Simulation summary

* Be2SeS (#122): r2SCAN density ρ 3.39 g/cm^3, ΔE vs. competing phases 10 meV per atom, atomisation energy per atom 4.34 eV atom⁻¹
* ScTiRu2 (P4/mmm): PBEsol density ρ 8.18 g/cm^3, ΔE vs. competing phases -5 meV per atom, Fermi-level density of states 0.46 per eV per atom
* Cs3Al3OSe5 (#2): r2SCAN density ρ 3.71 g/cm^3, ΔE vs. competing phases 72 meV per atom, atomisation energy per atom 3.95 eV atom⁻¹
* Ba3Zn7O10 (#58): r2SCAN density ρ 6.27 g/cm^3, ΔE vs. competing phases 38 meV per atom, atomisation energy per atom 4.21 eV atom⁻¹
* KH (#194): r2SCAN density ρ 1.49 g/cm^3, ΔE vs. competing phases 27 meV per atom, atomisation energy per atom 1.86 eV atom⁻¹ [expt.: KH (B1, Fm-3m): density 1.43 g/cm³; KH (Fm-3m): cohesive energy 88 kcal/mol (atomization energy per formula unit)]
* Ba5Bi6O18 (#148): r2SCAN density ρ 7.91 g/cm^3, ΔE vs. competing phases 100 meV per atom, atomisation energy per atom 4.33 eV atom⁻¹
* HgTaS2 (#166): r2SCAN+rVV10 density ρ 8.64 g/cm^3, ΔE vs. competing phases 54 meV per atom, atomisation energy per atom 4.68 eV atom⁻¹, Fermi-level density of states 0.41 per eV per atom
* AlTiN2 (R-3m): r2SCAN density ρ 4.79 g/cm^3, ΔE vs. competing phases 216 meV per atom, atomisation energy per atom 6.03 eV atom⁻¹, Fermi-level density of states 0.32 per eV per atom
* ZnAlAsTe (#31): r2SCAN density ρ 4.80 g/cm^3, ΔE vs. competing phases 34 meV per atom, atomisation energy per atom 3.11 eV atom⁻¹
* TiCuAu3 (Cm): r2SCAN density ρ 14.68 g/cm^3, ΔE vs. competing phases 44 meV per atom, atomisation energy per atom 4.04 eV atom⁻¹, Fermi-level density of states 0.41 per eV per atom
* Na2NiO2 (#36): r2SCAN+U density ρ 3.91 g/cm^3, ΔE vs. competing phases -17 meV per atom
* chalcopyrite CdSnP2 (I-42d): r2SCAN+rVV10 density ρ 4.82 g/cm^3, ΔE vs. competing phases -31 meV per atom, atomisation energy per atom 3.14 eV atom⁻¹ [expt.: density 4.86 g/cm³ (chalcopyrite, from lattice constants)]
* Zr4Mo3Re3Tc2 (#38): r2SCAN density ρ 11.03 g/cm^3, ΔE vs. competing phases 28 meV per atom, atomisation energy per atom 6.47 eV atom⁻¹, Fermi-level density of states 0.95 per eV per atom
* Nb2B2C (#166): r2SCAN density ρ 7.27 g/cm^3, ΔE vs. competing phases 33 meV per atom, atomisation energy per atom 7.27 eV atom⁻¹, Fermi-level density of states 0.34 per eV per atom
* Li3Ag2F4 (#164): r2SCAN density ρ 5.63 g/cm^3, ΔE vs. competing phases 10 meV per atom, atomisation energy per atom 3.94 eV atom⁻¹, Fermi-level density of states 0.03 per eV per atom
* Ag2Te (#164): rev-vdW-DF2 density ρ 8.27 g/cm^3, Fermi-level density of states 0.496 per eV per atom [expt.: Ag2Te (hessite, P21/c): density 8.5 g/cm³]
* MgZrO3 (R3c): r2SCAN density ρ 4.73 g/cm^3, ΔE vs. competing phases 48 meV per atom, atomisation energy per atom 6.57 eV atom⁻¹
* CoSc3O6 (#148): r2SCAN density ρ 4.39 g/cm^3, ΔE vs. competing phases 21 meV per atom, atomisation energy per atom 6.59 eV atom⁻¹
* Sr2SnAsF3 (#156): rev-vdW-DF2 density ρ 4.60 g/cm^3, ΔE vs. competing phases 65 meV per atom
* SnGe3B12 (#46): r2SCAN density ρ 4.36 g/cm^3, ΔE vs. competing phases 41 meV per atom, atomisation energy per atom 5.55 eV atom⁻¹
* Mg12Se2S21 (#143): HSE06 density ρ 2.75 g/cm^3, ΔE vs. competing phases 49 meV per atom
* AlB2-type CrB2 (P6/mmm): r2SCAN density ρ 5.21 g/cm^3, ΔE vs. competing phases -12 meV per atom, atomisation energy per atom 5.64 eV atom⁻¹, Fermi-level density of states 0.37 per eV per atom [expt.: density 5.22 g/cm³ (pycnometry)]
* Cu3Pa7O19 (#176): r2SCAN+U density ρ 7.97 g/cm^3
* C-type Lu2O3: r2SCAN density ρ 9.51 g/cm^3, ΔE vs. competing phases -601 meV per atom, atomisation energy per atom 7.30 eV atom⁻¹ [expt.: density 9.39 g/cm³ (bixbyite, single crystal)]
* HgCdBr4 (#166): r2SCAN+rVV10 density ρ 6.01 g/cm^3, ΔE vs. competing phases 10 meV per atom, atomisation energy per atom 2.12 eV atom⁻¹
* NiCd (#123): r2SCAN density ρ 9.70 g/cm^3, ΔE vs. competing phases 101 meV per atom, atomisation energy per atom 2.77 eV atom⁻¹, Fermi-level density of states 0.36 per eV per atom
* TiPt7BeSi (#107): r2SCAN density ρ 16.34 g/cm^3, ΔE vs. competing phases 12 meV per atom, atomisation energy per atom 6.07 eV atom⁻¹, Fermi-level density of states 0.44 per eV per atom
* CsSbTeO6 (#74): r2SCAN density ρ 5.93 g/cm^3, ΔE vs. competing phases -85 meV per atom, atomisation energy per atom 4.03 eV atom⁻¹
* KNa5AlAs3 (#2): r2SCAN density ρ 2.70 g/cm^3, ΔE vs. competing phases 31 meV per atom, atomisation energy per atom 2.45 eV atom⁻¹
* Zr2Ni2InBi (#122): r2SCAN+rVV10 density ρ 8.89 g/cm^3, ΔE vs. competing phases -74 meV per atom, atomisation energy per atom 5.06 eV atom⁻¹
* ZnAlAsSe (#31): r2SCAN+rVV10 density ρ 4.53 g/cm^3, ΔE vs. competing phases 2 meV per atom, atomisation energy per atom 3.51 eV atom⁻¹
* Hf3B2C2 (#166): r2SCAN density ρ 12.09 g/cm^3, ΔE vs. competing phases 36 meV per atom, atomisation energy per atom 7.71 eV atom⁻¹, Fermi-level density of states 0.15 per eV per atom